Calculated properties

crystal & space group & case & theory & E$_{surf}$ [J/m2] \\
\hline
YGeS(1 0 1) slab & P4/nmm, tetragonal & film thickness 10.3 Å & r²SCAN & 0.91 \\